DFT results

crystal, case, theory, remark, log10 of the prefactor of the reaction from the adsorbed state in s⁻¹ (250 °C), log10 of the rate constant of the reaction from the adsorbed state in s⁻¹ (250 °C)
amorphous SiO2 with 4.1 OH per nm², "reaction O-H* + SiH3(NSi2H6) → O-SiH2(NSi2H6)* + H2, 1.45 nm² cell, gas at 10 Pa", transition-state theory on r²SCAN+rVV10, this method missed its lab check on sticking probabilities; one patch of a glass that a learned potential made; the slab has a lower form; with estimated vibrations, 11.1, -0.9